{"formula": "diamond cubic Si", "sg": "Fd-3m, cubic", "case": "interstitial Si paired with a substitutional As dopant (Si_i–As_Si), charge +1, atom: As with 5 Si at 2.36 to 3.00 Å, part of the defect", "xc": "PBEsol ΔSCF on r²SCAN geometries", "remark": "such values missed their lab check; one k-point can split like atoms by about 0.3 eV; less sure, as charge may have moved towards the hole", "As 3d XPS chemical shift vs. As on the Si site (q = +1) [eV]": -0.55}
{"formula": "a shorted capacitor of polar (Pca21) Hf0.5Zr0.5O2 (001) between W(110) electrodes", "case": "8 cation planes thick, ordered alloy, bcc W strained to fit the film, abrupt single-domain model, polarization counted from cubic fluorite, with 1/6 O added for each outermost cation at its top interface", "xc": "r²SCAN+rVV10", "remark": "not checked against measurements", "Δ[(φn,top + φn,bottom)/2] between polarization states (up − down) [eV]": 0.00, "excess energy of the P↑ state over the P↓ state [J/m2]": -0.05, "top-electrode voltage at which both polarization states are equally stable (to first order) [V]": 0.04}
{"formula": "cyclo[CH(SiCl2)CHCHCHCH] on Ni-terminated δ-Ni2Si(100) (axes b < a < c)", "xc": "rev-vdW-DF2", "net QTAIM charge on the adsorbate [e]": -0.20, "ΔWF on adsorption, 1.05 nm² per adsorbate [eV]": -0.29, "highest harmonic wavenumber of the adsorbate [cm-1]": 3119}
{"formula": "gaseous ZrCl3(dmp)⁻", "case": "doublet, anion of: trichloro(3-dimethylaminopropyl)zirconium", "xc": "ωB97X-D3(BJ)", "shortest centre–ligand Zr–Cl bond distance [Å]": 2.465, "longest Zr(center)–Cl(ligand) distance [Å]": 2.494, "distance from central Zr to ligand C [Å]": 2.292, "zirconium–nitrogen distance [Å]": 2.486, "C-Zr-Cl bond angle (min.) [deg]": 90, "widest C–Zr–Cl angle [deg]": 140}